First-principles data

H-elimination step cyclo[C(CHCH2)CHCHCHCHCH]* → cyclo[C(CHCH)CHCHCHCHCH]* + H* on an Ru(10-11) slab | rev-vdW-DF2 | length of the breaking C-H bond in the transition state: 1.63 Å | rigid-slab imaginary frequency at the first-order saddle point, given as a positive number: 821 cm-1 | net atomic Bader charges summed over the adsorbate in the transition state: -0.79 e | ZPE(TS) − ZPE(reactant state): -0.13 eV